formula  symmetry  theory  powder d_eff [pm/V]  max. d_SHG (all polarizations parallel) [pm/V]  Miller coefficient [pm/V]
Ag2BaS3SeSn  P1, no. 1  r²SCAN  8.58  13.8  0.055